First-principles data

crystal & symmetry & theory & result \\
\hline
Li3CmAs2 & P-3m1 & r2SCAN meta-GGA & centroid of the occupied As 4p PDOS (E$_F$ = 0) -2.61 eV \\
La$_6$SbAs$_3$P$_2$ & No. 12 & r²SCAN+rVV10 & centroid of the occupied P 3p PDOS (E$_F$ = 0) -1.68 eV \\